First-principles data

Within r²SCAN, AuB in P$\bar{3}$m1 is found to have a D$_{calc}$ of 13.28 g/cm3, a mean NN distance of 1.997 Å, a lattice constant a of 2.964 Å, a lattice parameter c of 6.832 Å and an average Au-site bond length (4 nearest neighbors) of 2.672 Å. HfZr3CN3 in P3m1 was studied in GGA-PBEsol, where its DOS within ~0.2 eV of E$_{F}$ equals 0.265 states/eV per atom, its Hill shear modulus equals 159.4 GPa, its E$_{VRH}$ equals 395.8 GPa, its C$_{11}$ equals 493.3 GPa, its C$_{12}$ equals 152.2 GPa and its C$_{13}$ equals 113.7 GPa.